We ran DFT-HSE06 on Ga_As–B_Ga in zinc-blende gallium(III) arsenide (space group F4̄3m) (charge -1, spin 1/2, about Cs symmetry, nucleus: As with 4 Ga at 2.45 to 2.51 Å, 3.95 Å from the atom with the most spin, mean of 2 alike) (remark: the isotropic part lacks core polarization; in a test radical the isotropic part was over 25% off the all-electron value) and found that its ⁷⁵As hyperfine principal component A1 (ordered by increasing magnitude) is 74.6 MHz, its ⁷⁵As principal hyperfine coupling constant of intermediate magnitude is 77.7 MHz and its ⁷⁵As A-tensor principal value A3 (ordered by increasing magnitude) is 158 MHz.